When copper substituting for lanthanum (Cu(La)) in hexagonal La2O3 (space group P-3m1) (charge +1, spin 1/2, about C1 symmetry, nucleus: La with 7 O at 2.33 to 2.81 Å, 2.81 Å from the atom with the most spin) is calculated with DFT-HSE06 (remark: a lower, rearranged state exists; the isotropic part lacks core polarization), the ¹³⁹La isotropic hyperfine coupling constant is -12.5 MHz and the b(¹³⁹La) (A∥ = a_iso + 2b) is -0.84 MHz.